DFT results

- PdTe2, (10-10) film, about 11 Å thick, with I for the outermost Te: GGA-PBEsol work function 5.2 eV
- hcp Y (P63/mmc), (10-11) surface, 5.4 Å film: WC work function 3.2 eV [experimental value: Y (hcp, P63/mmc): work function = 3.1 eV (polycrystal)]
- tungsten phosphide WP<sub>2</sub> (C2/m), (100) slab, 7.4 Å film: GGA-PBEsol work function 4.7 eV
- rock-salt HfC (Fm-3m), (001) slab, 4.7 Å film: PBE+SOC work function 3.0 eV [experimental value: HfC (Fm-3m): work function = 3.47 eV (298 K)]
- thorium germanide ThGe<sub>2</sub> (Cmcm), (001) slab, 7.9 Å film: GGA-PBEsol work function 3.7 eV
- MoSeTe (P2<sub>1</sub>/m), 2D form, 1 layer: PBE+D3(BJ) work function 4.6 eV
- Li-Lu-Pt compound LiLu<sub>2</sub>Pt (Fm-3m), (110) slab, 4.8 Å film: GGA-PBEsol work function 3.4 eV
- Ga2CO (P3m1), (11-20) surface, 9.9 Å film: WC (remark: doubtful) work function 5.0 eV
- WReS2Te2 (Pm), sheet, 1 layer: DFT-LDA (remark: doubtful) work function 4.2 eV
- Ti3N2 (R-3c), (0001) surface, 9.5 Å film: r²SCAN work function 4.5 eV
- alpha-MoGe<sub>2</sub>, (001) slab, 17.1 Å film: rev-vdW-DF2 work function 4.1 eV
- delta-AuSn (P63/mmc), (11-20) surface, 8.7 Å film: PW91 work function 4.4 eV
- Ni-Al compound NiAl<sub>5</sub> (C2/m), (100) slab, 13.3 Å film: r²SCAN work function 4.2 eV
- Pb<sub>2</sub>SnSeTe<sub>2</sub> (P-3m1), (10-10) slab, 3.8 Å film: GGA-PBEsol work function 4.1 eV
- Zr-Cu-In-Bi compound ZrCuInBi (P4/nmm), (100) slab, 4.2 Å film: GGA-PBE work function 4.4 eV
- W<sub>2</sub>GeSi<sub>3</sub> (Amm2), (010) slab, 4.6 Å film: GGA-PBE work function 4.6 eV
- FeAl (Pm-3m), (110) surface, 8.3 Å film: DFT-LDA work function 4.8 eV
- Si<sub>3</sub>C, (11-20)-oriented slab, about 8 Å thick, with Ge for the outermost Si: GGA-PBE work function 4.3 eV
- Pt-Cu-Al compound PtCuAl<sub>3</sub> (P3m1), (11-20) slab, 8.4 Å film: GGA-PBEsol work function 4.7 eV
- Ni-Fe compound NiFe (P-6m2), (11-20) slab, 8.6 Å film: GGA-PBEsol work function 4.4 eV
- Co-Ni-Cu compound CoNiCu (Imm2), (100) slab, 6.2 Å film: GGA-PBEsol work function 4.6 eV
- Ta2V (I4/mmm), (110) surface, 4.5 Å film: GGA-PBEsol work function 4.7 eV
- CuSr<sub>2</sub>O<sub>2</sub>I<sub>2</sub> (I4/mmm), 2D form, 1 layer: DFT-LDA work function 6.3 eV
- FeB-type TiSi, (100) slab, 9.7 Å film: DFT-LDA work function 3.1 eV